Calculated properties

When the band of the Si-O stretch of OH bonded to Si (the 2nd highest in wavenumber of 3 such; one mode per cell) at the reacting site after the step (O)2Hf(NEtMe)2* + H2O → (O)2Hf(NEtMe)(OH)* + HNEtMe (earlier: Hf(NEtMe)4 binds at O-H and loses NEtMe as HNEtMe, then the grafted group loses NEtMe as HNEtMe to another O-H) on amorphous SiO2 with 4.1 OH per nm² (1.5 nm² cell) is calculated with GGA-PBEsol (remark: not checked against measurements; one small patch, and a learned potential made the glass; the product may have lower forms), the surface-normal component of the infrared intensity per cell is 48 km/mol.